- C8H6N2S6 (P2_1/c): r2SCAN+rVV10 conduction-band effective mass at 2° from the c axis 0.45 m0, electron effective mass along the b axis 1.0 m0, effective mass of conduction electrons along a direction inclined 2° to the reciprocal lattice vector a* 4.2 m0
- SrS2O6 (R3): r2SCAN+rVV10 stiffness coefficient c11 31.6 GPa, stiffness coefficient c12 21.3 GPa, stiffness coefficient c13 -1.5 GPa, stiffness coefficient c33 14.9 GPa, stiffness coefficient c44 2.2 GPa, stiffness coefficient c14 -1.2 GPa